Measurements on bulk CsCl (Pm-3m) find a band gap of 8.3 eV. According to LDA, a (110) slab of rock-salt cesium chloride (4.9 Å thick film) has a computed minimum direct band gap of 4.438 eV.

According to r²SCAN+D3(BJ)-ATM, a (11-20) slab of rhombohedral calcium nitride chloride (R-3m, #166) (9.0 Å thick film) has a surface energy σ of 1.23 J m-2.